First-principles data

[r2SCAN+rVV10] C12H9ClFNO3 (P-1): C11 = 20.1 GPa, C12 = 10.6 GPa, C13 = 6.4 GPa, C22 = 50.1 GPa, C23 = 7.3 GPa, C33 = 39.8 GPa
[DFT (r2SCAN)] SrRhPtGa2 (I-4m2): Sr 4d projected DOS at the Fermi level (states/eV per Sr atom) = 0.38, Rh 4d projected DOS at the Fermi level (states/eV per Rh atom) = 0.35, Pt 5d projected DOS at the Fermi level (states/eV per Pt atom) = 0.13, Ga 4s projected DOS at the Fermi level (states/eV per Ga atom) = 0.055, Ga 4p projected DOS at the Fermi level (states/eV per Ga atom) = 0.37